formula	space group	system	functional	remark	result
bare, unpassivated (-111) surface of the monoclinic polymorph of ZrO2	-	surface Zr atom (bonded to 6 O and H; 1.4 Å below the adsorbate-free surface's top heavy atom; one of 3 alike) beside intact adsorbed Si2H6, coverage 0.75 per nm²	r2SCAN on r2SCAN+rVV10 geometries	at best metastable, as a reacted form is lower; less sure, as electrons probably drifted into a level that the hole pulls down	Bader charge of Zr with the core hole (hole charge included) 2.61 e
hexagonal La2O3	P-3m1	Al on La's site next to Zr on La's site, charge -1, atom: Zr with 5 O at 2.06 to 2.38 Å and 1 Al at 3.17 Å, part of the defect	DFT (r2SCAN)	-	ground-state q_Bader(Zr) 1.88 e
tungsten mononitride	Pm-3m	zirconium interstitial (Zr_i)	DFT (r2SCAN)	-	Zr Bader charge 1.98 e; local magnetic moment on Zr 0 μ_B; V_rel 11.2 Å^3; minimum Zr-N distance 2.17 Å
monoclinic hafnium dioxide	-	calcium incorporated on the hafnium sublattice next to zirconium incorporated on the hafnium sublattice (Ca_Hf–Zr_Hf), charge -2, atom: Zr with 7 O at 1.96 to 2.30 Å, part of the defect	DFT (r2SCAN)	-	ground-state q_Bader(Zr) 2.63 e